First-principles data

formula & system & method & remark & Ru 3d5/2 core-level binding energy relative to E$_F$ (calibrated against one experimental peak) [eV] & binding energy offset of the ruthenium 3d5/2 photoemission peak from the substrate's own peak [eV] \\
\hline
clean Ru(0001) & surface Ru atom (bonded to 9 Ru, and to N of the adsorbate; 0.1 Å above the adsorbate-free surface's top heavy atom; one of 2 alike) beside intact adsorbed Zr(NMe2)4, adsorbed at a surface density of 0.99 × 10¹⁴ per cm² & PBEsol ΔSCF on r2SCAN+rVV10 geometries & its lab check passed, but had no case like this & 279.81 & -0.18 \\